{"formula": "a-HfO2 slab with 6.7 surface OH per nm²", "case": "HfCl4 adsorbed on a full inhibitor layer of 2,2,6,6-tetramethyl-3,5-heptanedione (enol) (bound by Hthd + OH* → C11H19O2* + H2O; 1.7 per nm²), 1.19 nm² cell", "xc": "transition-state theory on optB88-vdW//r2SCAN+rVV10", "remark": "not checked against measurements; one patch of a glass that a learned potential made; with estimated vibrations", "log10 of the rate coefficient for molecular desorption in s⁻¹ at 150 °C": 10.8, "log10 of the rate coefficient for molecular desorption in s⁻¹ at 250 °C": 11.9, "log10 of the rate coefficient for molecular desorption in s⁻¹ at 350 °C": 12.6}
{"formula": "gas-phase dissociative ionization e⁻ + In(acac) → In⁺ + acac + 2 e⁻", "case": "acac: acetylacetonato", "xc": "PBE0-D3(BJ)//ωB97X-D3(BJ)", "remark": "not checked against measurements", "thermodynamic threshold energy at 0 K [eV]": 9.61}
{"formula": "polar orthorhombic (Pca2_1) Hf0.5Zr0.5O2, Al on 6.25% of cation sites, Gd on 6.25% of cation sites, compensating O vacancies on 3.12% of O sites", "case": "stress-free, one quasi-random Hf14Zr14Al2Gd2O62 cell, single domain, axis 1 the long one and 3 along the polarization as counted from fluorite", "xc": "r2SCAN meta-GGA", "remark": "not checked against measurements; uncertain, as one strain is very soft", "piezoelectric modulus d31 [pm/V]": 4.0, "piezoelectric modulus d32 [pm/V]": -4.3, "piezoelectric modulus d15 [pm/V]": -3.7, "piezoelectric modulus d24 [pm/V]": 28.3}
{"formula": "α-cristobalite SiO2 (101) with silanol number α_OH = 4.9 nm⁻² (single silanols)", "case": "O atom (in C8H11O2Si; bonded to C and Si; accepting an H bond from O; one of 2 alike) of the adsorbed product of the step O-H* + SiPh(OMe)3 → O-SiPh(OMe)2* + MeOH, coverage 0.61 per nm²", "xc": "PBEsol ΔSCF on r2SCAN+rVV10 geometries", "remark": "not checked against measurements; the product may have lower forms", "core-level O 1s binding-energy shift (relative to O bonded to C and Si in gaseous SiPh(OMe)3) [eV]": 0.43}
{"formula": "YF3 surface with (010) orientation", "case": "reaction YH* + F* + SiH4(g) → YH2* + SiH3F(g) at a top Y atom (originally bonded to 8 F), 1.66 nm² cell", "xc": "RPBE//r2SCAN+rVV10", "remark": "not checked against measurements", "energy of reaction for ligand uptake [eV]": 0.84}
{"formula": "gaseous ZnMe2(PH3)⁺", "case": "doublet, cation of: dimethyl(phosphine)zinc", "xc": "ωB97X-D3(BJ)", "highest Hirshfeld spin density on any one methyl ligand": 0.68, "Hirshfeld spin on the phosphine ligand": 0.01}
{"formula": "amorphous InGaZnO4 of low density (5.24 g/cm³)", "case": "O atom (bonded to 1 In, 1 Ga and 2 Zn; 3.99 Å from the defect) at interstitial H (charge -1; as a hydroxyl; nearest metals Ga at 2.4 Å, Zn at 2.5 Å, Ga at 3.1 Å, Ga at 3.6 Å and Zn at 3.6 Å)", "xc": "r2SCAN meta-GGA", "remark": "such values missed their lab check; a learned potential made the glass; it may ionize in a larger cell; metals trap two of the electrons, and in HSE06 such forms are almost never as stable as charge +1; includes a lasting rearrangement of the glass", "¹⁷O NMR quadrupolar coupling parameter C_Q [MHz]": -1.95, "asymmetry parameter of the nuclear quadrupole interaction": 0.53}
{"formula": "gas-phase negative ion formation via e⁻ + ReO2H → Re(O)H⁻ + O", "xc": "B2GP-PLYP-D3(BJ)//ωB97X-D3(BJ)", "remark": "not checked against measurements; a ground state's spin is unsure", "thermodynamic threshold energy at 0 K [eV]": 5.72}
{"formula": "Ru(0001)-(1×1)-H with H in all fcc hollows", "case": "reacted SiMe3(NEt2) (turned into C7H20NSi (with H from the slab, with no bond to the surface)), coverage 0.99 per nm²", "xc": "r2SCAN on r2SCAN+rVV10 geometries", "remark": "other products may be lower", "Φ (with adsorbate) [eV]": 2.45}
{"formula": "O at the metal/ceramic-type coincidence boundary joining Ir(111) to the Si-terminated (111) face of 3C-SiC", "case": "one solute atom per 0.77 nm², matched at 4:3 surface cells, rotated by 30°, SiC strained by 1.9% and 1.9%", "xc": "r2SCAN meta-GGA", "remark": "this method missed its lab check; an idealized interface, with no sites tried inside the SiC; the conductor would break within itself first", "change in Griffith work of interfacial separation per solute atom (Rice-Wang, negative if embrittling), solute on the iridium fracture surface [eV]": -1.31, "ΔW_sep per unit area, solute staying with the Ir slab on separation [J/m2]": -0.27}
{"formula": "hydrogen-passivated silicon (110) surface outside the reaction site", "case": "reaction SbH3(g) → SbH2* + H* (dissociative adsorption) at two bonded surface atoms (bare Si and bare Si), 1.25 nm² cell", "xc": "RPBE//r2SCAN+rVV10", "remark": "not checked against measurements", "pre-reaction adsorption energy, negative when bound [eV]": 0.01, "energy of the product relative to the separated reactants [eV]": -2.01}
{"formula": "isolated neutral Ar–Te diatomic system", "case": "lowest electronic state found, head-on collision, by centre-of-mass energy", "xc": "scalar-relativistic ωB97M-V", "remark": "not checked against measurements", "distance of closest approach r_0 at E = 1 eV [Å]": 2.564, "distance of closest approach r_0 at E = 3 eV [Å]": 2.071, "distance of closest approach r_0 at E = 10 eV [Å]": 1.737, "distance of closest approach r_0 at E = 30 eV [Å]": 1.456, "distance of closest approach r_0 at E = 100 eV [Å]": 1.143, "distance of closest approach r_0 at E = 300 eV [Å]": 0.853}
{"formula": "amorphous In-Zn oxide (In:Zn = 1:1)", "case": "In atom (bonded to 6 O at 2.06 to 2.23 Å), defect-free, quenched sample 1", "xc": "r2SCAN with semicore states", "remark": "such values missed their lab check, which had only other elements; a learned potential made the glass", "¹¹⁵In quadrupolar coupling constant C_Q [MHz]": 151}
{"formula": "Hf/N-terminated HfN(100) with adsorbed CH3CCH", "xc": "rev-vdW-DF2", "remark": "this method missed its lab check on binding energies; the program warned about an electronic state", "G_ads (harmonic), 10 Pa, 200 °C [eV]": -0.44, "G_ads (harmonic), 10 Pa, 300 °C [eV]": -0.19, "G_ads (harmonic), 10 Pa, 400 °C [eV]": 0.06}
{"formula": "amorphous Ga-Zn oxide (Ga:Zn = 5:1)", "case": "O atom (bonded to 3 Ga and 1 Zn at 1.95 to 2.21 Å), defect-free, quenched sample 1", "xc": "r2SCAN meta-GGA", "remark": "such values missed their lab check; a learned potential made the glass", "¹⁷O NMR quadrupolar coupling parameter C_Q [MHz]": 3.26, "asymmetry parameter of the nuclear quadrupole interaction": 0.47}
{"formula": "the reaction Ir(cod)(Cp)* + O* → Ir(Cp)* + cyclo[CH(O)CH2CH2CHCHCH2CH2CH]* on Ir(211)", "case": "cod: 1,5-cyclooctadiene", "xc": "r2SCAN+rVV10//rev-vdW-DF2", "remark": "the same calculation in rev-vdW-DF2 missed its lab check; a much lower path may exist; only an estimate, as no saddle converged", "transition-state energy relative to the separately adsorbed reactants [eV]": 5.61}
{"formula": "an isolated pair of neutral Al and Au atoms", "case": "lowest electronic state found, relative to the separate atoms", "xc": "scalar-relativistic r2SCAN", "remark": "not checked against measurements", "interatomic potential at 0.6 Å [eV]": 833.2, "interatomic potential at 0.7 Å [eV]": 494.1, "interatomic potential at 0.8 Å [eV]": 306.1, "interatomic potential at 0.9 Å [eV]": 193.7, "interatomic potential at 1 Å [eV]": 122.6, "interatomic potential at 1.1 Å [eV]": 77.15}
{"formula": "polar orthorhombic ZrO2 (space group 29) with a cation-site Ti fraction of 6.25%", "case": "(111) film at -1% biaxial strain, one quasi-random Zr30Ti2O64 cell, single domain, axis 1 the long one and 3 along the polarization as counted from fluorite", "xc": "r2SCAN meta-GGA", "remark": "not checked against measurements", "d33,f (clamped film, out-of-plane) [pm/V]": -3.02}
{"formula": "gas-phase dissociative ionization e⁻ + SiH3CH2SiH2Me → SiH3CH2SiHCH3⁺ (rearranged) + H + 2 e⁻", "case": "parent molecule: 1,3-disilabutane", "xc": "ωB97M-V//ωB97X-D3(BJ)", "remark": "not checked against measurements", "thermodynamic threshold energy at 0 K [eV]": 10.09}
{"formula": "CCCHCHCC* on Mo(111)", "xc": "optB88-vdW//rev-vdW-DF2", "remark": "the same calculation in rev-vdW-DF2 missed its lab check", "formation energy referenced to gas-phase CH4 and H2 [eV]": 5.03}
{"formula": "β-silicon nitride", "case": "Nb(Si), net spin 0 μB at charge -3 and 1 μB at charge -4, in a metastable form at charge -3", "xc": "r2SCAN meta-GGA", "remark": "one charge is never the lowest (negative U); an unsure charge correction; such barriers missed their lab check, and real ones can be far lower", "E_b,n (classical, CC diagram, q = -3 before capture) [eV]": 0.00, "non-radiative electron-capture barrier by Marcus theory, starting from charge state -3 [eV]": 0.00}
{"formula": "a-In–Ga–Zn–O with cation ratio In:Ga:Zn = 2:1:3", "case": "O atom (bonded to 4 In; 3.38 Å from the defect) at interstitial H (charge -1; as a hydroxyl; nearest metals Zn at 2.5 Å, Zn at 2.6 Å, In at 2.7 Å, In at 2.9 Å and Zn at 2.9 Å)", "xc": "r2SCAN meta-GGA", "remark": "not checked against measurements; a learned potential made the glass; it may ionize in a larger cell; metals trap two of the electrons, and in HSE06 such forms are almost never as stable as charge +1; without the cell's charged background, about 0.2 eV higher per unit of positive charge; with the core hole its sign may differ", "initial-state O 1s core-level binding energy shift relative to the O average in the defect-free film [eV]": 0.20, "initial-state O 1s core-level shift (CLS) from the same atom's binding energy in the pristine structure [eV]": 0.03}
{"formula": "V_O with added H near the a-Al2O3/a-InGa3Zn2O8 interface", "case": "1.1 Å into the amorphous InGa3Zn2O8 from interface 1", "xc": "HSE06 hybrid DFT", "remark": "one site in one model; a lower structure may be missing; the passivant doesn't stay bonded at the defect; includes a wider rearrangement of the stack; an unsure charge correction; not checked against measurements", "H binding energy with E_F at the valence band edge of a-InGa3Zn2O8 (free-atom reference, positive = bound) [eV]": 5.88, "binding energy with respect to atomic H (positive = exothermic binding) at E_F = E_V + E_g/2 of amorphous InGa3Zn2O8 [eV]": 4.45, "E_bind of H (isolated-atom reference, positive = stable against loss of the atom), E_F at the amorphous InGa3Zn2O8 CBM [eV]": 3.02}
{"formula": "4H-SiC (P63mc) doped with 7.6×10²⁰ cm⁻³ N (1.56% of the C sublattice)", "case": "periodic array of neutral dopants, site beside 4 Si (quasi-cubic), at the undoped r2SCAN lattice, site symmetry 3m, no spin-orbit coupling", "xc": "LAK on r2SCAN geometries", "remark": "not checked against measurements; another form is close in energy, and other methods may prefer it", "change in energy on doping of the lowest level arising from the conduction band edge splitting [eV]": -0.276, "spectral weight of the lowest sublevel of the split CBM [%]": 28, "dopant-induced shift of the second-lowest CBM sublevel [eV]": -0.015, "spectral weight of the second-lowest level of the split conduction band edge [%]": 66}
{"formula": "clean (100) surface of TiN", "case": "C atom (bonded to H and 2 C, and to Ti of the surface; C-C 1.36 to 1.48 Å, C-surface Ti 2.74 Å; one of 2 alike) of intact adsorbed pyridine, coverage 0.86 per nm²", "xc": "r2SCAN+rVV10", "bond distance R(C–H) [Å]": 1.09, "height above the topmost non-hydrogen atom of the adsorbate-free surface [Å]": 2.4}
{"formula": "amorphous In-Ga oxide (In:Ga = 3:1)", "case": "O atom (bonded to 2 In and 1 Ga; 2.53 Å from the defect) at interstitial H (charge -1; as a hydroxyl; nearest metals In at 2.6 Å, In at 2.6 Å, In at 3.2 Å, Ga at 3.2 Å and In at 3.3 Å)", "xc": "LAK on r2SCAN geometries", "remark": "such values missed their lab check; a learned potential made the glass; it may ionize in a larger cell; metals trap two of the electrons, and in HSE06 such forms are almost never as stable as charge +1; the sign means little, as η is near 1", "¹⁷O NMR quadrupolar coupling parameter C_Q [MHz]": 3.96}
{"formula": "clean Co(0001)", "case": "Ga atom (in CH3Ga; bonded to C, and to 3 Co of the surface) of reacted GaMe3 (split into CH3Ga (on Co) and 2 × CH3 (on Co)), coverage 1.19 per nm²", "xc": "RPBE ΔSCF on r2SCAN+rVV10 geometries", "remark": "not checked against measurements; other products may be lower", "core-level Ga 2p3/2 binding-energy shift (relative to Ga bonded to 3 C in gaseous GaMe3, after adding the adsorbate-free surface's work function) [eV]": -1.92}
{"formula": "CH3C(O)CC(CH3)O(a) → CH3C(C)O(a) + CH3CO(a) on the (110) face of CsCl-prototype RuSi terminated by both Ru and Si", "xc": "harmonic transition-state theory on rev-vdW-DF2", "remark": "this method missed its lab check on barriers", "log10(k_1/s⁻¹), forward step, T = 200 °C": 2.0, "log10(k_1/s⁻¹), forward step, T = 300 °C": 3.8, "log10(k_1/s⁻¹), forward step, T = 400 °C": 5.0, "log10 of the site-normalized backward rate constant in s⁻¹ at unit coverages, 300 °C": 7.1}
{"formula": "hydroxylated m-ZrO2(-111) slab carrying 4.5 bridging OH per nm²", "case": "reaction O-H* + Mo(C6H6)2 → O-Mo(C6H6)(C6H6·H)*, 1.33 nm² cell", "xc": "r2SCAN+rVV10", "remark": "this method missed its lab check on barriers; a lower path may exist; from a constrained structure, not a true saddle", "energy barrier with respect to the adsorbed state [eV]": 2.88}
{"formula": "the reaction CH3CH* → CH2CH* + H* on δ-Ni2Si(100)", "xc": "non-spin-polarized r2SCAN+rVV10//rev-vdW-DF2 in VASP", "remark": "the same calculation in rev-vdW-DF2 missed its lab check; these minima needn't be the lowest", "forward reaction barrier relative to the local minimum directly before the TS [eV]": 0.239, "barrier of the reverse reaction from the nearest minimum on the product side of the transition state [eV]": 0.465}
{"formula": "*CH3C(O)CHC(CH2)O → *CH3CCHC(CH2)O + *O on NiSi2(111) (Si-terminated)", "xc": "harmonic transition-state theory on rev-vdW-DF2", "remark": "this method missed its lab check on barriers", "log10(k_1/s⁻¹), forward step, T = 200 °C": 2.6, "log10(k_1/s⁻¹), forward step, T = 300 °C": 4.2, "log10(k_1/s⁻¹), forward step, T = 400 °C": 5.3, "log10 of the site-normalized backward rate constant in s⁻¹ at unit coverages, 300 °C": 3.7}
{"formula": "otherwise hydrogen-terminated 4H-SiC(0001) surface with steps one bilayer high", "case": "reaction C3H8(g) → CH(CH3)2* + H* (dissociative adsorption) at two neighbouring atoms of a step's edge (bare C and bare C), 2.62 nm² cell", "xc": "rev-vdW-DF2//r2SCAN+rVV10", "remark": "r2SCAN+rVV10 missed its lab check on barriers; a spin crossing wasn't calculated", "activation energy with respect to the adsorbed reactant [eV]": 0.54, "energy of the transition state above the separated reactants [eV]": 0.27, "E_a,rev [eV]": 2.45, "maximum uphill energy along the reaction pathway, from any state to any later one [eV]": 0.54}